Formula, Symmetry, Method, Mn 3d contribution to N(E_F) in states per eV per Mn atom, Al 3p contribution to N(E_F) in states per eV per Al atom, Sn 5s contribution to N(E_F) in states per eV per Sn atom, Sn 5p contribution to N(E_F) in states per eV per Sn atom, C 2p contribution to N(E_F) in states per eV per C atom
hexagonal Mn4AlSnC2, P-6m2, DFT-r2SCAN, 0.81, 0.15, 0.088, 0.18, 0.069